Computed values

Fe3Pd5 in P4/mmm, (110) surface, 5.7 Å film / r2SCAN (remark: doubtful: it includes the strain energy of another functional's geometry) / surface energy 1.84 J/m²
Ta3WMo in C2/m, (100) surface, 13.1 Å film / BEEF-vdW (remark: doubtful: it includes the strain energy of another functional's geometry) / surface energy 3.13 J/m²
(100)-oriented K$_3$NiO$_2$ surface in P4$_2$/mnm, 6.0 Å film / r2SCAN / surface energy 0.56 J/m²
ZrB$_{12}$ (zirconium dodecaboride) in Fm$\bar{3}$m, (001) slab, 3.7 Å film / optB88-vdW (remark: doubtful: it includes the strain energy of another functional's geometry) / surface energy 3.89 J/m²